InSnSe [R-3m], orbitals: In Se Sn; r2SCAN+rVV10; depth of the highest occupied state below the vacuum level in an isolated layer: 4.735 eV; vacuum level difference across the freestanding monolayer: 0.00 eV; calculated band gap shift of the free-standing single layer relative to the bulk: 0.00 eV; 2D magnetization M_2D of a freestanding layer: 0 μB per nm²; energy cost of exfoliation per unit area (ΔE_exf): 17.0 meV Å⁻²